Calculations on trigonal SnSi3C2Ge2 (#156) with rev-vdW-DF2 yield an enthalpy of formation of 0.2 eV/atom.
Experimentally, VN (Fm-3m) has a formation enthalpy of -217.3 kJ/mol (B1). Calculations on rock-salt vanadium(III) nitride (#225) with AM05 yield an enthalpy of formation of -1.3 eV/atom.
Calculations on rhombohedral Sc4In3N7 (#166) (R-3m ordering, 14% unlike pairs) with vdW-DF yield an enthalpy of formation of -1.2 eV/atom.
With r2SCAN meta-GGA, we obtain for orthorhombic SnGe2SiO8 (#35) an enthalpy of formation of -2.0 eV/atom.
Calculations on orthorhombic MnFe4Co2 (#42) with DFT (PBEsol) (remark: doubtful: it includes the strain energy of another functional's geometry) yield an enthalpy of formation of 0.1 eV/atom.
Calculations on orthorhombic CsGaOSe (#25) with DFT (PBE) (remark: doubtful: it includes the strain energy of another functional's geometry) yield an enthalpy of formation of -1.0 eV/atom.
Calculations on orthorhombic HfZr2SiO8 (#21) with MACE-MPA-0+D3(BJ) (machine-learned potential) yield an enthalpy of formation of -3.3 eV/atom.
Calculations on trigonal Hg3SeTe2 (#156) with rev-vdW-DF2 (remark: doubtful: it includes the strain energy of another functional's geometry) yield an enthalpy of formation of -0.1 eV/atom.
With PBE+D3(BJ), we obtain for rhombohedral CdIn4As4Se (#160) (remark: doubtful: it includes the strain energy of another functional's geometry) an enthalpy of formation of -0.2 eV/atom.
When CuGaTe2 (I-42d) is measured, the formation enthalpy is -168.2 kJ/mol, or -0.4358 eV/atom. Calculations on CuGaTe2 (R3m) with DFT (PBEsol) yield an enthalpy of formation of -0.2 eV/atom.
With DFT (PBEsol), we obtain for monoclinic ZrTi3Si8 (#8) an enthalpy of formation of -0.7 eV/atom.
With PET-OMAD-S+D3(BJ) (machine-learned potential), we obtain for tetragonal SnBiSbTe4 (#119) an enthalpy of formation of -0.1 eV/atom.